Computed values

## Ir(111) slab with a p(2×2) array of O adatoms in threefold fcc positions (¼ monolayer), surface Ir atom (bonded to 9 Ir, and to C of the adsorbate; 1.1 Å below the adsorbate-free surface's top heavy atom) beside intact adsorbed CoCp(CO)2, coverage 0.98 per nm²
PBEsol ΔSCF on r²SCAN+rVV10 geometries results
remark: its lab check passed, but had no case like this; partly dissociated, with a bond stretched by over 18%; at best metastable, as a reacted form is lower; a bond of the surface opens
E_B(Ir 4f7/2) (E_F = 0, calibrated to one experimental line): 60.86 eV
Ir 4f7/2 chemical shift referenced to the substrate's own Ir 4f7/2 line: 0.05 eV